DFT results

When orthorhombic Zr2SiN4 (Pnma) is calculated with r2SCAN meta-GGA, the computed band gap is 1.99 eV.
We ran r²SCAN+U+rVV10 on orthorhombic CoSnO4 (Pnma) and found that its computed band gap is 1.50 eV.
We ran r2SCAN meta-GGA on tetragonal Mn3Ir7Al6 (P4mm) and found that its computed band gap is 0.00 eV.
When trigonal PbO2 (P-3m1) is calculated with HSE06 hybrid DFT, the computed band gap is 1.34 eV. Experiment gives PbO2 (β, P42/mnm) an optical gap of 1.7 eV.
When Tl4TiO4 (P4/mbm) is calculated with r2SCAN meta-GGA, the computed band gap is 0.80 eV.
We ran HSE06 hybrid DFT on Ag2CdO4 (I41/a) and found that its computed band gap is 2.15 eV.
When orthorhombic Li2TaO3 (Ama2) is calculated with r2SCAN meta-GGA, the computed band gap is 0.80 eV.
When Ti2ReIr (Fm-3m) is calculated with r2SCAN meta-GGA, the computed band gap is 0.00 eV.
When rock-salt ZnO (Fm-3m) is calculated with GGA-PBEsol, the computed band gap is 0.88 eV. Experiment gives ZnO (hexagonal) a band gap of 3.3 eV (298 K, direct, approximate).
We ran HSE06 hybrid DFT on tetragonal NaAgCuAuS2 (I-4m2) and found that its computed band gap is 2.16 eV.
We ran HSE06 hybrid DFT on SrMg2RuH8 (P-3m1) and found that its computed band gap is 3.83 eV.
We ran r2SCAN meta-GGA on triclinic KSc3In3(NO2)F20 (P-1) and found that its computed band gap is 4.16 eV.